Task: estimate the r2SCAN meta-GGA result for the (110) surface of Mn3NiSb3 in Pnma.
Answer: surface formation energy 0.6 J/m2

Q: What does r2SCAN meta-GGA give for an InGa3Ge2S2(011) slab in Pc, No. 7?
A: The surface formation energy is 0.6 J/m2.

Task: estimate the r2SCAN meta-GGA result for an Au7Cd(116) slab in I4/mmm, No. 139.
Answer: surface formation energy 0.9 J/m2

Q: What does r2SCAN meta-GGA give for the (110) surface of LiCu2AsS4 in I-4?
A: The surface formation energy is 0.5 J/m2.

Task: estimate the r²SCAN+U+rVV10 result for a CsMoReO7(010) slab in Cmc21, No. 36.
Answer: surface formation energy 0.2 J/m2

Q: What does r2SCAN meta-GGA give for a (210) slab of HgAlSiO4(OH) in Pnma, No. 62?
A: The surface formation energy is 0.8 J/m2.

Task: estimate the r²SCAN+rVV10 result for the (103) surface of BaY2O2 in I4/mmm.
Answer: surface formation energy 0.7 J/m2

Q: What does r²SCAN+U+rVV10 give for a (121) slab of lithium dimolybdate (Li2Mo2O7) in P-1, No. 2?
A: The surface formation energy is 0.5 J/m2.

Task: estimate the r2SCAN meta-GGA result for a Fe4Sb2O9(100) slab in Pbam, No. 55.
Answer: surface formation energy 0.7 J/m2

Task: estimate the r2SCAN meta-GGA result for a LiCr4N5(31-2) slab in C2/m, No. 12.
Answer: surface formation energy 1.3 J/m2

Task: estimate the r2SCAN meta-GGA result for a Ru4Ta3O14(103) slab in P42/mnm, No. 136.
Answer: surface formation energy 1.8 J/m2

Task: estimate the r2SCAN meta-GGA result for a corundum-type rhodium sesquioxide(01-12) slab.
Answer: surface formation energy 1.6 J/m2

Task: estimate the r²SCAN+rVV10 result for an AgTaS3(021) slab in Cmcm, No. 63.
Answer: surface formation energy 0.8 J/m2

Q: What does r²SCAN+rVV10 give for a La3Pd3Bi4(321) slab in I-43d, No. 220?
A: The surface formation energy is 1.1 J/m2.

Task: estimate the r2SCAN meta-GGA result for an AcRhSi3(101) slab in Cmcm, No. 63.
Answer: surface formation energy 1.2 J/m2

Q: What does r2SCAN meta-GGA give for a HfTi2N3(102) slab in Pnma, No. 62?
A: The surface formation energy is 1.6 J/m2.

Q: What does r2SCAN meta-GGA give for the (22-1) surface of Zr4GaSi3 in Cm?
A: The surface formation energy is 1.7 J/m2.

Task: estimate the r2SCAN meta-GGA result for the (110) surface of IrPdGa2 in Fm-3m.
Answer: surface formation energy 0.9 J/m2

Task: estimate the r2SCAN meta-GGA result for a Zr6O11(012) slab in Pmm2, No. 25.
Answer: surface formation energy 1.3 J/m2

Q: What does r²SCAN+rVV10 give for the (11-20) surface of CuScS2 in P3m1?
A: The surface formation energy is 0.9 J/m2.

Task: estimate the r2SCAN meta-GGA result for a Zr5O2(510) slab in C2/c, No. 15.
Answer: surface formation energy 1.7 J/m2

Q: What does r2SCAN meta-GGA give for the (01-15) surface of GdCd7Zn8AsTe7Se8 in R3m (remark: may be polar)?
A: The surface formation energy is 0.5 J/m2.

Q: What does r2SCAN meta-GGA give for a LaAg35(001) slab in P4/mmm, No. 123?
A: The surface formation energy is 0.9 J/m2.

Q: What does r2SCAN meta-GGA give for a NbNi6Al(20-21) slab in P63/mmc, No. 194 (no spin)?
A: The surface formation energy is 2.6 J/m2.